r²SCAN predicts that intermetallic Tb4ZrAl15 [R-3m, no. 166] has a partial DOS of Tb 5d states at EF per eV and Tb atom of 0.34, a partial DOS of Zr 4d states at EF per eV and Zr atom of 0.48 and a partial DOS of Al 3p states at EF per eV and Al atom of 0.15. r²SCAN gives intermetallic LaNiCuSn2 [P4/nmm, no. 129] a partial DOS of La 5d states at EF per eV and La atom of 0.59, a partial DOS of La 4f states at EF per eV and La atom of 0.091, a partial DOS of Ni 3d states at EF per eV and Ni atom of 0.47, a partial DOS of Cu 3d states at EF per eV and Cu atom of 0.093, a partial DOS of Sn 5s states at EF per eV and Sn atom of 0.033 and a partial DOS of Sn 5p states at EF per eV and Sn atom of 0.32. r²SCAN gives LuCuSn [P63/mmc] a partial DOS of Lu 5d states at EF per eV and Lu atom of 0.56, a partial DOS of Lu 4f states at EF per eV and Lu atom of 0.001, a partial DOS of Cu 3d states at EF per eV and Cu atom of 0.096, a partial DOS of Sn 5s states at EF per eV and Sn atom of 0.010 and a partial DOS of Sn 5p states at EF per eV and Sn atom of 0.17. r²SCAN predicts that intermetallic MgTi3Rh4 [R-3m, no. 166] has a partial DOS of Ti 3d states at EF per eV and Ti atom of 1.60 and a partial DOS of Rh 4d states at EF per eV and Rh atom of 0.84. r²SCAN predicts that hafnium iron boride (HfFe4B) [P6/mmm, no. 191] has a partial DOS of Hf 5d states at EF per eV and Hf atom of 0.49, a partial DOS of Fe 3d states at EF per eV and Fe atom of 0.49 and a partial DOS of B 2p states at EF per eV and B atom of 0.19. r²SCAN gives Y2AuZn3 [Fmmm] a partial DOS of Y 4d states at EF per eV and Y atom of 1.02, a partial DOS of Au 5d states at EF per eV and Au atom of 0.066 and a partial DOS of Zn 3d states at EF per eV and Zn atom of 0.010. r²SCAN predicts that Ti2Ta4Nb5 [P-1] has a partial DOS of Ti 3d states at EF per eV and Ti atom of 1.53, a partial DOS of Ta 5d states at EF per eV and Ta atom of 1.07 and a partial DOS of Nb 4d states at EF per eV and Nb atom of 1.05. r²SCAN predicts that intermetallic Ta4Mo3Mn [P4/mmm, no. 123] has a partial DOS of Ta 5d states at EF per eV and Ta atom of 0.31, a partial DOS of Mo 4d states at EF per eV and Mo atom of 0.60 and a partial DOS of Mn 3d states at EF per eV and Mn atom of 0.58. r²SCAN gives Hf2Pd2Ga3 [C2/m] a partial DOS of Hf 5d states at EF per eV and Hf atom of 0.58, a partial DOS of Pd 4d states at EF per eV and Pd atom of 0.17, a partial DOS of Ga 4s states at EF per eV and Ga atom of 0.020 and a partial DOS of Ga 4p states at EF per eV and Ga atom of 0.19. r²SCAN predicts that YPt2GaGe [P4/nmm] has a partial DOS of Y 4d states at EF per eV and Y atom of 0.67, a partial DOS of Pt 5d states at EF per eV and Pt atom of 0.43, a partial DOS of Ga 4s states at EF per eV and Ga atom of 0.026, a partial DOS of Ga 4p states at EF per eV and Ga atom of 0.31, a partial DOS of Ge 4s states at EF per eV and Ge atom of 0.033 and a partial DOS of Ge 4p states at EF per eV and Ge atom of 0.42. r²SCAN predicts that intermetallic ZnIn2Ga2 [R-3m, no. 166] has a partial DOS of Zn 3d states at EF per eV and Zn atom of 0.010, a partial DOS of In 5s states at EF per eV and In atom of 0.15, a partial DOS of In 5p states at EF per eV and In atom of 0.26, a partial DOS of Ga 4s states at EF per eV and Ga atom of 0.11 and a partial DOS of Ga 4p states at EF per eV and Ga atom of 0.38. r²SCAN gives intermetallic Y2NiPt3Al4 [P-4m2, no. 115] a partial DOS of Y 4d states at EF per eV and Y atom of 0.96, a partial DOS of Ni 3d states at EF per eV and Ni atom of 0.48, a partial DOS of Pt 5d states at EF per eV and Pt atom of 0.28 and a partial DOS of Al 3p states at EF per eV and Al atom of 0.61.